{"formula": "CaSrP₂", "sg": "P6̄2m", "xc": "r2SCAN and r2SCAN+rVV10", "static dielectric constant κ": 11.2}